{"formula": "GaBiIn2S6", "sg": "Cm, No. 8", "xc": "PBEsol+D3(BJ)", "remark": "doubtful: the cell and its end members may not have kept one structure", "energy of mixing from BiInS3 and GaInS3 in the Cmc21 structure [meV/atom]": 60.42}